1. low-density amorphous InGaZnO₄ (5.24 g/cm³), O atom (bonded to 2 In and 1 Ga; 3.60 Å from the defect) at an O vacancy (charge 0; the missing O was bonded to 1 In, 1 Ga and 1 Zn; nearest metals Ga at 1.5 Å, In at 1.9 Å, Zn at 3.0 Å, Zn at 3.4 Å and Zn at 3.7 Å): r2SCAN (remark: such values missed their lab check; a learned potential made the glass) NQCC C_Q for ¹⁷O 4.54 MHz, quadrupole asymmetry parameter η 0.46